Calculated properties

crystal, case, functional, minimum bond length d_min(C–H) [Å], largest bond distance r(C–H) [Å], shortest bond distance r(C–C) [Å], length of the longest carbon–carbon bond [Å], R_C–S [Å], R_S–H [Å]
gaseous nPrSH⁺, "doublet, cation of: 1-propanethiol", ωB97X-D3(BJ), 1.090, 1.102, 1.526, 1.536, 1.777, 1.353